{"formula": "hafnium diboride (HfB2)", "sg": "P6/mmm", "case": "F bound to the B vacancy, fluorine with 3 Hf and 4 B in its coordination shell", "xc": "r2SCAN", "Bader charge on F [e]": -0.82, "V_Bader(F) [Å3]": 7.5}
{"formula": "monoclinic HfO2 (-111) surface after fluorination (18.3 × 10¹⁴ F atoms/cm²)", "case": "surface F atom (bonded to Hf, and to Al of the adsorbate; 0.1 Å above the adsorbate-free surface's top heavy atom) beside intact adsorbed AlMe3, surface concentration Γ = 0.76 nm⁻²", "xc": "r²SCAN on r²SCAN+rVV10 geometries", "remark": "the surface is metastable, as it has a lower form; partly dissociated, with a bond stretched by over 18%; at best metastable, as a reacted form is lower; a bond of the surface opens", "net Bader charge of the fluorine atom in the ground state [e]": -0.81, "Bader charge on F in the core-hole state, including the charge of the hole [e]": -0.04}